DFT results

LiNbO3 (lithium niobate) (space group R3c), LiNbO3 structure, under uniaxial compressive stress along [0001] by DFT-r2SCAN -> strain energy at 12% compressive strain 105.4 meV per atom, strain energy at 14% compressive strain 144.8 meV per atom, strain energy at 16% compressive strain 190.9 meV per atom